First-principles data

Within PET-OMAD-S (machine-learned potential), the P_{As} defect (site 1 of 3) in ordered AlAs0.6Sb0.4 (R3m, rhombohedral) (sublattice concentration 1/21) is found to have a ΔE_sub of -0.1 eV.